| crystal | space group | system | method | result |
|---|---|---|---|---|
| YFeNi4Se8 | F-43m | at 3 GPa | DFT-PBE | density of states N(E) averaged over approximately E<sub>F</sub> ± 0.4 eV 0.617 states/eV per atom; degree of spin polarisation around E<sub>F</sub> 28.85 %; highest spin moment of any atom 2.752 μ_B |
| Ti<sub>6</sub>CN<sub>5</sub> | #12 | +3% biaxial strain in the (001) plane | DFT-PBEsol | density of states N(E) averaged over approximately E<sub>F</sub> ± 0.4 eV 0.415 states/eV per atom |
| Co<sub>2</sub>ZnSn | #123 | spins alternating (110) planes | DFT-PBEsol | density of states N(E) averaged over approximately E<sub>F</sub> ± 0.4 eV 0.701 states/eV per atom; highest spin moment of any atom 0.000 μ_B; ΔE vs. the FM-initialized calculation 0.62 meV per Co atom |
| HfZrN2 | C2 | - | rev-vdW-DF2 | density of states N(E) averaged over approximately E<sub>F</sub> ± 0.4 eV 0.302 states/eV per atom |